Formula  Space group  Functional  net spin moment [μB per atom]
Hf2ZrCo  Cmcm  DFT-r2SCAN  0.00
MnSe4Te  C2/m  r2SCAN+rVV10  0.50
Co9V2Zn  P4/mmm  DFT-r2SCAN  0.73
BaO6PdPu  P-31c  DFT-r2SCAN  0.00
CaMn3O12V4  C2/m  r2SCAN+U  0.95
IrPt3V12  Pmmm  DFT-r2SCAN  0.00
IrRu2V  Amm2  DFT-r2SCAN  0.07
K2Cu(SO4)2·6H2O  P21/c  DFT-r2SCAN  0.03
MnMoP  P-62m  DFT-r2SCAN  0.00
Ti4Cr2Ge5  Ibam  DFT-r2SCAN  0.00
Fe16Si7Zr6  I4/mmm  DFT-r2SCAN  0.00
CoIr8Ni2  C2/m  DFT-r2SCAN  0.00